First-principles data

Calculations on ZrCl4 adsorbed on a full inhibitor layer of aniline (bound by aniline → C6H6N* + ½ H2; 2.7 per nm²) on bare W(110) (1.48 nm² cell) with transition-state theory on rev-vdW-DF2//r2SCAN+rVV10 (remark: not checked against measurements; with estimated vibrations) yield an activation energy of non-dissociative desorption at 250 °C (Arrhenius) of 0.52 eV, a log10 of the molecular desorption rate constant in s⁻¹ at 150 °C of 11.4 and a log10 of the molecular desorption rate constant in s⁻¹ at 250 °C of 12.6.
Calculations on tris(cyclopentadienyl)lanthanum adsorbed on OH-terminated amorphous HfO2 (6.7 OH nm⁻²) (1.19 nm² cell) with transition-state theory on optB88-vdW//r2SCAN+rVV10 (remark: not checked against measurements; one patch of a glass that a learned potential made) yield an activation energy of non-dissociative desorption at 250 °C (Arrhenius) of 1.56 eV, a log10 of the molecular desorption rate constant in s⁻¹ at 150 °C of 0.0, a log10 of the molecular desorption rate constant in s⁻¹ at 250 °C of 3.6, a log10 of the molecular desorption rate constant in s⁻¹ at 350 °C of 6.0 and a log10 of the molecular desorption rate constant in s⁻¹ at 450 °C of 7.7.
With transition-state theory on optB88-vdW//r2SCAN+rVV10, we obtain for MoOCl4 adsorbed on a-SiO2 surface covered with fluorine at 4.1 atoms/nm² (1.45 nm² cell) (remark: not checked against measurements; one patch of a glass that a learned potential made; the slab has a lower form) an activation energy of non-dissociative desorption at 250 °C (Arrhenius) of 0.75 eV, a log10 of the molecular desorption rate constant in s⁻¹ at 150 °C of 8.0, a log10 of the molecular desorption rate constant in s⁻¹ at 250 °C of 9.8, a log10 of the molecular desorption rate constant in s⁻¹ at 350 °C of 10.9 and a log10 of the molecular desorption rate constant in s⁻¹ at 450 °C of 11.7.